## β-Ga$_2$O$_3$, defect pair of Ga-site Sn and Ga-site Be, charge 0, at a 4-fold site of Ga and a 6-fold site of Ga, Cs symmetry
DFT-r2SCAN results
mean Be–O distance (defect Be to 3 O neighbours): 1.642 Å
total spin magnetic moment: 0 μB